Compound; Case; Functional; Remark; Smallest pseudocubic lattice constant [Å]; Intermediate pseudo-cubic cell parameter [Å]; max(apc, bpc, cpc) [Å]
t-HfO2:In (P42/nmc) with 6.25% In on the cation sublattice and 1.56% charge-compensating V_O on the O sublattice; clamped to the polar phase's (111) plane at -2% biaxial strain, in its own lowest orientation, one quasi-random Hf30In2O63 cell; r²SCAN; "not checked against measurements; the tetragonal cell is distorted, and is tetragonal only on average"; 5.125; 5.129; 5.284
polar orthorhombic (Pca21) HfO2 with Mg on 3.12% of the cation sites and compensating vacancies on 1.56% of the O sites; clamped to the polar phase's (111) plane at -3% biaxial strain, in its own lowest orientation, one quasi-random Hf31MgO63 cell; r2SCAN+rVV10; not checked against measurements; 4.971; 5.007; 5.156
Hf0.5Zr0.5O2:Y,Sc (antipolar Pbca, Y = 3.12% of cations, Sc = 3.12% of cations, compensating V_O = 1.56% of O sites); stress-free, one quasi-random Hf15Zr15YScO63 cell; r2SCAN+rVV10; not checked against measurements; 5.023; 5.086; 5.242
tetragonal (P42/nmc) Hf0.5Zr0.5O2 with Ba on 9.38% of the cation sites and compensating vacancies on 4.69% of the O sites; stress-free, one quasi-random Zr15Hf14Ba3O61 cell; HSE; "not checked against measurements; the tetragonal cell is distorted, and is tetragonal only on average"; 5.166; 5.173; 5.214
O-deficient, Y-doped monoclinic Hf0.5Zr0.5O2 (P21/c), 6.25% of cation sites holding Y and 1.56% of O sites empty for charge neutrality; clamped to the polar phase's (001) plane at -3% biaxial strain, in its own lowest orientation, one quasi-random Hf15Zr15Y2O63 cell; DFT-LDA; not checked against measurements; 4.862; 5.051; 5.382
tetragonal (P42/nmc) Hf0.5Zr0.5O2 with Sn on 6.25% of the cation sites; clamped to the polar phase's (001) plane at -2% biaxial strain, in its own lowest orientation, one quasi-random Hf15Zr15Sn2O64 cell; GGA-PBEsol; "not checked against measurements; the tetragonal cell is distorted, and is tetragonal only on average"; 4.932; 5.143; 5.246
non-polar orthorhombic (Pbcn) HfO2 with Ce on 12.5% of the cation sites, with the dopants filling adjacent cation planes in turn, normal to the polar phase's c axis; stress-free, Hf28Ce4O64 cell; r2SCAN+rVV10; -; 5.000; 5.222; 5.665
(Al, Ta) co-doped monoclinic Hf0.5Zr0.5O2 (P21/c) with 3.12% Al and 3.12% Ta on the cation sites; stress-free, one quasi-random Hf15Zr15AlTaO64 cell; HSE; not checked against measurements; 5.122; 5.158; 5.310
t-Hf0.5Zr0.5O2:Al (P42/nmc) with 6.25% Al on the cation sublattice and 1.56% charge-compensating V_O on the O sublattice; clamped to the polar phase's (001) plane at -3% biaxial strain, in its own lowest orientation, one quasi-random Hf15Zr15Al2O63 cell; r2SCAN+rVV10; "not checked against measurements; the tetragonal cell is distorted, and is tetragonal only on average"; 4.868; 5.083; 5.256
polar orthorhombic (Pca21) ZrO2 with Sr on 3.12% of the cation sites and compensating vacancies on 1.56% of the O sites; clamped to the polar phase's (001) plane at +2% biaxial strain, in its own lowest orientation, one quasi-random Zr31SrO63 cell; r²SCAN; not checked against measurements; 5.025; 5.179; 5.403
t-ZrO2:Ba (P42/nmc) with 3.12% Ba on the cation sublattice and 1.56% charge-compensating V_O on the O sublattice; clamped to the polar phase's (111) plane at +1% biaxial strain, in its own lowest orientation, one quasi-random Zr31BaO63 cell; GGA-PBEsol; "not checked against measurements; the tetragonal cell is distorted, and is tetragonal only on average"; 5.107; 5.128; 5.194
O-deficient, Tm-doped monoclinic ZrO2 (P21/c), 18.8% of cation sites holding Tm and 4.69% of O sites empty for charge neutrality; stress-free, one quasi-random Zr26Tm6O61 cell; GGA-PBEsol; "not checked against measurements; the monoclinic phase is strongly distorted"; 5.189; 5.196; 5.321
tetragonal (P42/nmc) ZrO2 with Mg on 6.25% of the cation sites and compensating vacancies on 3.12% of the O sites; clamped to the polar phase's (001) plane at 0% biaxial strain, in its own lowest orientation, one quasi-random Zr30Mg2O62 cell; r²SCAN; "not checked against measurements; the tetragonal cell is distorted, and is tetragonal only on average"; 5.077; 5.086; 5.257
polar orthorhombic (Pca21) ZrO2 with Mg on 3.12% of the cation sites and compensating vacancies on 1.56% of the O sites; clamped to the polar phase's (111) plane at -2% biaxial strain, in its own lowest orientation, one quasi-random Zr31MgO63 cell; GGA-PBEsol; not checked against measurements; 5.022; 5.050; 5.204
lanthanum- and fluorine-doped HfO2 in the nonpolar Pbcn o-phase (3.12% of cation sites and 1.56% of anion sites, respectively); stress-free, one quasi-random Hf31LaO63F cell; DFT-LDA; not checked against measurements; 4.917; 5.152; 5.624
monoclinic (P21/c) Hf0.5Zr0.5O2 with Mg on 6.25% of the cation sites and compensating vacancies on 3.12% of the O sites; stress-free, one quasi-random Hf15Zr15Mg2O62 cell; DFT-LDA; not checked against measurements; 5.078; 5.124; 5.236
t-HfO2:Sc (P42/nmc) with 12.5% Sc on the cation sublattice and 3.12% charge-compensating V_O on the O sublattice; stress-free, one quasi-random Hf28Sc4O62 cell; r2SCAN+rVV10; "not checked against measurements; the tetragonal cell is distorted, and is tetragonal only on average"; 5.058; 5.058; 5.125
t-phase ZrO2 (P42/nmc) doped with 3.12% La (cation-site basis) and 1.56% Cl (anion-site basis); stress-free, one quasi-random Zr31LaO63Cl cell; HSE; "not checked against measurements; the tetragonal cell is distorted, and is tetragonal only on average"; 5.137; 5.154; 5.322
tetragonal (P42/nmc) Hf0.5Zr0.5O2 with Ce on 12.5% of the cation sites; stress-free, one quasi-random Hf14Zr14Ce4O64 cell; GGA-PBEsol; -; 5.100; 5.105; 5.197
monoclinic (P21/c) Hf0.5Zr0.5O2 with Al on 3.12% of the cation sites, Ga on 3.12% of the cation sites and compensating vacancies on 1.56% of the O sites; stress-free, one quasi-random Hf15Zr15AlGaO63 cell; DFT-LDA; not checked against measurements; 5.064; 5.123; 5.232
monoclinic (P21/c) Hf0.25Zr0.75O2 with Gd on 12.5% of the cation sites and compensating vacancies on 3.12% of the O sites; stress-free, one quasi-random Zr21Hf7Gd4O62 cell; HSE; not checked against measurements; 5.194; 5.227; 5.348
t-HfO2 (space group P42/nmc) with 12.5% Si placed in adjacent cation planes in turn, the planes perpendicular to b of the polar phase; stress-free, Hf28Si4O64 cell; HSE; not checked against measurements; 4.975; 5.053; 5.124
monoclinic (P21/c) HfO2 with Se on 6.25% of the anion sites; stress-free, Hf32O60Se4 cell; r²SCAN; not checked against measurements; 5.239; 5.264; 5.325
non-polar orthorhombic (Pbcn) HfO2 with Al on 12.5% of the cation sites and compensating vacancies on 3.12% of the O sites, with the dopants filling adjacent cation planes in turn, normal to the polar phase's a axis; stress-free, Hf28Al4O62 cell; GGA-PBEsol; not checked against measurements; 4.883; 5.147; 5.601